Computed values

DFT (PBEsol) gives Fe3Co2Ni3 (space group Pm) a formation energy of 0.01 eV/atom.